DFT-LDA predicts that a 6-layer stack of BN in Ab Bc Ca Bc Ab Bc stacking (stacking sequence read from the bottom up, capital letters denote anions) (remark: not checked against measurements) has a spacing between the facing atomic planes of layers 1 and 2 (from the bottom) of 3.228 Å, a spacing between the facing atomic planes of layers 2 and 3 (from the bottom) of 3.232 Å, a spacing between the facing atomic planes of layers 3 and 4 (from the bottom) of 3.232 Å, a spacing between the facing atomic planes of layers 4 and 5 (from the bottom) of 3.229 Å and a spacing between the facing atomic planes of layers 5 and 6 (from the bottom) of 3.224 Å.

DFT-LDA gives a 6-layer WSe$_{2}$ stack with AbA CaC AbA BcB AbA BcB stacking (stacking sequence read from the bottom up, capital letters denote anions) (remark: not checked against measurements) a spacing between the facing atomic planes of layers 1 and 2 (from the bottom) of 3.078 Å, a spacing between the facing atomic planes of layers 2 and 3 (from the bottom) of 3.087 Å, a spacing between the facing atomic planes of layers 3 and 4 (from the bottom) of 3.087 Å, a spacing between the facing atomic planes of layers 4 and 5 (from the bottom) of 3.087 Å and a spacing between the facing atomic planes of layers 5 and 6 (from the bottom) of 3.079 Å.